{"formula": "cubic scandia", "sg": "Ia-3", "case": "W_Sc, Wyckoff 8a site, 6-fold coordinated by O, mean neighbour distance 2.12 Å", "xc": "HSE06", "dNN(W–O) at q = 0 [Å]": 2.13, "off-centre displacement of the W atom at charge 0 [Å]": 0.00, "dNN(W–O) at q = -1 [Å]": 2.12, "off-centre displacement of the W atom at charge -1 [Å]": 0.23}
{"formula": "amorphous InGaZnO4 of low density (5.24 g/cm³)", "case": "H atom (of a hydroxyl; nearest O at 0.974 and 1.95 Å; its O has In at 2.12 Å (which has 6 O), In at 2.22 Å (5 O)) at interstitial H (charge -1; as a hydroxyl; nearest metals In at 2.4 Å, In at 2.5 Å, Zn at 2.6 Å, Zn at 2.8 Å and Ga at 3.1 Å)", "xc": "LAK on r2SCAN geometries", "remark": "such values missed their lab check, which had only other elements; a learned potential made the glass; metals trap two of the electrons, and in HSE06 such forms are almost never as stable as charge +1; includes a lasting rearrangement of the glass", "²H quadrupole coupling constant C_Q [MHz]": 0.269, "quadrupole asymmetry parameter η": 0.09}
{"formula": "Rh(Me-amd)(CO) adsorbed on Rh(111)", "case": "Me-amd: N,N'-dimethylacetamidinate", "xc": "r2SCAN+rVV10//rev-vdW-DF2", "remark": "the same calculation in rev-vdW-DF2 missed its lab check; the slab's lower magnetic state isn't used", "formation energy (reference states: Rh(s), CH4(g), NH3(g), H2O(g), H2(g)) [eV]": 4.98}
{"formula": "YAl3N4", "sg": "Cm", "case": "Ta on Y's site, an ordered alloy", "xc": "DD-RSH-CAM", "highest stable charge state [e]": 2, "lower end of the stable charge-state range [e]": 0.00}